Simulation summary

Within r²SCAN, an O atom (bonded to 2 In, 1 Ga and 1 Zn; to 2 In and 1 Ga without the defect; 3.04 Å from the defect) at interstitial H (charge -1; as a hydroxyl; nearest metals Ga at 2.5 Å, Ga at 2.5 Å, Zn at 2.6 Å, Zn at 3.0 Å and In at 3.3 Å) in glassy InGaZnO4 (remark: such values missed their lab check; a learned potential made the glass; it may ionize in a larger cell; metals trap two of the electrons, and in HSE06 such forms are almost never as stable as charge +1; includes a lasting rearrangement of the glass) is found to have a nuclear quadrupole coupling constant C_Q of ¹⁷O of -3.98 MHz and an EFG tensor asymmetry of 0.30.